Simulation summary

Compound & Theory & Interface energy [J/m²] \\
\hline
TiRh3/SiGe(100) Schottky contact & r²SCAN & -0.49 \\
Zr2Ag/Si(100) Schottky contact & r²SCAN & -1.32 \\
RuB2/ZnS(001) Schottky contact & r²SCAN & 1.86 \\
IrGe/Ga2AsP(001) Schottky contact & r²SCAN & 1.05 \\
PtAl2/AlN(0001) Schottky contact & r²SCAN & 2.04 \\
NbSi2 on 3C-SiC(001) & r²SCAN & 2.82 \\
Y/AlAs(110) Schottky contact & r²SCAN & -2.20 \\
Ti2Pd3/ZnO(000-1) Schottky contact & r²SCAN & -1.86 \\
Hf5Si3/Si(100) Schottky contact, with segregated F & r²SCAN & 0.28 \\
HfSi/Si(111) Schottky contact, with segregated Zn & r²SCAN & 1.04 \\
Ti on InAs(001) & r²SCAN & -0.98 \\
FeB4 on diamond(110) & r²SCAN & 3.86 \\